Computed values

compound	system	functional	remark	result
gaseous MoF5(NCO)⁺	doublet, cation of: pentafluoro(isocyanato)molybdenum	ωB97X-D3(BJ)	-	E<sub>ZPE</sub> 0.676 eV
gaseous COCl2⁺	doublet, cation of: carbonyl chloride	ωB97X-D3(BJ)	-	E<sub>ZPE</sub> 0.261 eV
gaseous ScCl3(NH3)⁻	doublet, anion of: amminetrichloroscandium	ωB97X-D3(BJ)	-	E<sub>ZPE</sub> 1.112 eV; lowest harmonic frequency 53 1/cm; maximum harmonic wavenumber ν̃_max 3659 1/cm
gaseous V(O)Me3⁺	doublet, rearranged, cation of: trimethyloxovanadium	ωB97X-D3(BJ)	-	E<sub>ZPE</sub> 3.115 eV
gaseous MoHF3⁺	doublet, cation of: trifluorohydridomolybdenum	ωB97X-D3(BJ)	-	E<sub>ZPE</sub> 0.377 eV; lowest harmonic frequency 47 1/cm; maximum harmonic wavenumber ν̃_max 2132 1/cm
gaseous Ge(SiCl3)Cl3⁻	doublet, anion of: trichloro(trichlorosilyl)germane	ωB97X-D3(BJ)	-	E<sub>ZPE</sub> 0.257 eV; lowest harmonic frequency 21 1/cm; maximum harmonic wavenumber ν̃_max 571 1/cm
gaseous Co(NH2)(chd)	name: amido(1,3-cyclohexadiene)cobalt	ωB97X-D3(BJ)	a ground state's spin is unsure	E<sub>ZPE</sub> 4.067 eV
gaseous GeCl3(OCH2CF3)	name: trichloro(2,2,2-trifluoroethoxy)germane	ωB97X-D3(BJ)	-	E<sub>ZPE</sub> 1.442 eV
gaseous SiF2(NCO)⁺	singlet, cation of: difluoro(isocyanato)silicon	ωB97X-D3(BJ)	-	E<sub>ZPE</sub> 0.572 eV; maximum harmonic wavenumber ν̃_max 2462 1/cm
gaseous GaO(OH)⁺	doublet, cation of: hydroxooxogallium	ωB97X-D3(BJ)	-	E<sub>ZPE</sub> 0.407 eV
gaseous YCl2(NEtMe)	name: dichloro(ethylmethylamido)yttrium	ωB97X-D3(BJ)	-	E<sub>ZPE</sub> 3.058 eV
gaseous Ru(acac)2(CO)2⁺	doublet, cation of: bis(acetylacetonato)dicarbonylruthenium	ωB97X-D3(BJ)	-	E<sub>ZPE</sub> 6.695 eV